Simulation summary

Formula; Symmetry; Method; Result
LiFe2I6; C2/c, #15; r²SCAN+U+rVV10; "largest local spin moment inside an integration sphere 3.71 Bohr magnetons; average spin splitting in the highest 1 eV of occupied states 0.027 eV; avg. spin splitting (CBM to CBM + 1 eV) 0.021 eV; energy change from the most favourable altermagnetic order to the most favourable competing order 1.8 meV per magnetic atom"
Na2BaH4; Cmcm, #63; HSE06; "computed min. direct gap 3.92 eV; computed band gap including spin-orbit coupling 3.90 eV"
Y8Bi3Sb3; C2; r²SCAN+rVV10; "average Bader volume of Y 18.5 Å3; average Bader volume of Bi 42.3 Å3; average Bader volume of Sb 41.3 Å3"
La2ScRhPd2Sn3; Amm2; r2SCAN; heat of formation -0.92 eV per atom
Rb2ZnNp3O12; C2/m, #12; r2SCAN; "first-neighbor distance r(Np–O) 1.86 Å; first-neighbor distance r(Zn–O) 2.03 Å; first-neighbor distance r(Rb–O) 3.20 Å"
HfMoO4; C2/m; r²SCAN+U; mean Mo spin magnetic moment including the spin polarization it induces 2 Bohr magnetons
LaGd3V4O16; C222, #21; r2SCAN; "EFG V_zz (La) -2.48 ×10²¹ V/m²; (V_xx − V_yy)/V_zz at the La site 0.11; magnitude of e²qQ/h at the La site 12.3 MHz; position of the highest-frequency peak in the lanthanum NQR spectrum 2.64 MHz"
CsCl4; P21/c; r²SCAN+rVV10; "hole effective mass along b 9.7 m_e; hole mass m_h at 4 degrees from [10−1] 9.9 m_e; hole mass m_h at 13 degrees from [101] 15 m_e"
Fr3RhH6; Fm-3m, #225; r²SCAN shifted to the HSE06 gap; "direct optical absorption onset E_onset at 10 μm⁻¹ 5.11 eV; 589 nm absorption coefficient due to k-conserving transitions 0.00 per μm; ideal solar cell efficiency for a 0.5 μm thick absorber with direct absorption only 0.0 %"
vacancy-ordered double perovskite Cs2NbCl6; -; r²SCAN+rVV10; saturation magnetization 0.044 T
TlYZnS3; Cmcm; r2SCAN; "first-neighbor distance r(Zn–S) 2.30 Å; first-neighbor distance r(Y–S) 2.74 Å; first-neighbor distance r(Tl–S) 3.32 Å"
Ni14GaSb; P4/mmm; r2SCAN; volume per atom 11.2 Å³ per atom
Na3Tl3CaCl8; R-3m; r²SCAN+rVV10; volume per atom 27.9 Å³ per atom
Sc6RhIn5; Cmmm; r2SCAN; ρλ product along the least favorable axis 45.2 ×10⁻¹⁶ Ω m²
Pd2CuSn; P4/mmm, #123; r2SCAN; "Drude plasma energy ħΩ_p 6.41 eV; v_F,rms 8.21 ×10⁵ m/s; resistivity–mean free path product (ρλ) 10.3 ×10⁻¹⁶ Ω m²; smallest principal plasma frequency 5.64 eV; maximum plasma energy ħω_p 7.72 eV; best-axis ρλ 7.31 ×10⁻¹⁶ Ω m²"
AgSbS2; Fdd2; r²SCAN shifted to the HSE06 gap; "refractive index n along [100] at λ = 589 nm 4.20; refractive index along the b axis at 589 nm 4.96; refractive index along the c axis at 589 nm 4.11"